Simulation summary

When BaLaCrTiO6 (F-43m) is calculated with r2SCAN+U, the magnitude of the O quadrupole coupling constant is 2.53 MHz and the highest-frequency O NQR line is 0.714 MHz.
When Ca2LaPd2 (P21/m) is calculated with DFT (r2SCAN), the shortest Pd–Pd distance is 2.87 angstrom, the shortest La–Pd distance is 2.94 angstrom and the shortest Ca–Pd distance is 3.00 angstrom.
We ran DFT (r2SCAN) on Ti4Ir5Cu (P4/mmm) and found that its imaginary dielectric function ε2 (interband only) at 0.5 eV is 61, its imaginary dielectric function ε2 (interband only) at 0.75 eV is 36, its imaginary dielectric function ε2 (interband only) at 1 eV is 27, its imaginary dielectric function ε2 (interband only) at 1.25 eV is 19, its imaginary dielectric function ε2 (interband only) at 1.5 eV is 21 and its imaginary dielectric function ε2 (interband only) at 2 eV is 23.
When ZnBeSe2 (I-42d) is calculated with r2SCAN shifted to the HSE06 gap, the index of refraction at 589 nm for light polarized perpendicular to the c-axis is 2.54 and the c-axis refractive index at 589 nm is 2.50.
When NbIrCuAl (F-43m) is calculated with DFT (r2SCAN), the computed direct band gap with SOC is 0.97 eV.
We ran hybrid DFT (HSE06) on RbTl2F3 (Pmc2_1) and found that its computed band gap Eg is 3.18 eV.
When Ca2PtGa12 (P4/mmm) is calculated with DFT (r2SCAN), the worst-axis resistivity scaling figure of merit ρ0 × λ is 68.6 ×10⁻¹⁶ Ω m².
We ran r2SCAN+rVV10 on Ta3SeBr4Cl3 (P3m1) and found that its energy spacing of the two uppermost valence bands is 0.01 eV.